Within PET-OMat-S (machine-learned potential), barium scandium tantalum oxide (Ba2ScTaO6) in P4/mmm, #123 is found to have a bulk modulus of 142 GPa.